DFT results

orthorhombic AlB$_{2}$P$_{2}$As [Imm2], at p = 7.5 GPa by PBEsol -> volume 14.1 Å³/atom
cubic NaPN$_{2}$ [Fd-3m] by PBEsol0 -> theoretical smallest direct gap 2.239 eV